compound & symmetry & functional & remark & highest zone-center phonon frequency [cm-1] \\
\hline
TiCuB & Cmcm & PBEsol & without LO-TO splitting & 875 \\